Simulation summary

HgZn3Se4 (Pmn21, No. 31), Cu_Hg center | the study of a defect (r2SCAN+rVV10, along one configuration coordinate) | defect emission linewidth (FWHM) at T = 300 K 0.23 eV | defect electron-phonon coupling strength (Huang-Rhys S) 7.9